DFT results

Crystal; Symmetry; Case; Functional; Remark; Result
tetragonal AlFe₂RuC; P4/mmm; magnetic ordering: 120° spiral; GGA-PBEsol; -; "density of states within about 0.4 eV of the Fermi level 0.891 states/eV per atom; largest spin moment on one atom 1.126 μB; energy relative to the parallel start -1.096 meV per Fe atom"
monoclinic AgScCa₂S₄; P2/m; -; GGA-PBEsol; -; volume 20.3 Å³/atom
Na3BiSe4; C2/m; on the lattice of Ag3BiSe4; DFT-LDA; -; density of states within about 0.2 eV of the Fermi level 0.910 states/eV per atom
monoclinic C₂N₂O₆S₂; C2/c; at p = 3 GPa; rVV10; doubtful; hole mass (harmonic mean over directions) 5.811 m_e
orthorhombic AlFeMn₂V₂; Cmcm; -; PET-OMat-S (machine-learned potential); -; energy of formation -0.16 eV/atom
rhombohedral Ti₃S₂SeTe₃; R3; constrained to the Hf₃S₂SeTe₃ lattice; r²SCAN+D3(BJ); -; "mean distance to the nearest neighbour 2.585 Å; mean distance from the Ti site to its 6 nearest neighbours 2.666 Å"
trigonal CaH₂S₂; P-3m1; -; DFT-LDA; -; bulk modulus 26 GPa
orthorhombic Ni₃MnSc₂; Cmmm; -; MGGAC; -; net moment 0.83 μB/atom
Ruddlesden-Popper CoLa₂O₄; I4/mmm; -; HSE; doubtful: the run may have ended in a false, metastable or unconverged electronic or spin state; net moment 0.14 μB/atom
tetragonal CrAgLiO₄; I-4; -; HSE; -; "lattice constant a 5.087 Å; lattice constant c 8.120 Å; density 3.648 g/cm³; mean distance to the nearest neighbour 1.785 Å; shortest distance from O to its first shell of neighbours 1.636 Å; longest distance from O to its first shell of neighbours 1.636 Å"
Ir2CoAl4; P4/mmm; on the lattice of Cu2CoAl4; GGA-PBEsol; -; "elastic constant C13 189.5 GPa; elastic constant C33 286.9 GPa; elastic constant C44 95.05 GPa; largest spin moment on one atom 0.250 μB; Poisson's ratio (Hill average) 0.343; longitudinal speed of sound in a polycrystal 5.820 km/s"
monoclinic Ge₂TeS₃; C2; uniaxially strained by +1% along [010]; WC; -; theoretical smallest direct gap 1.753 eV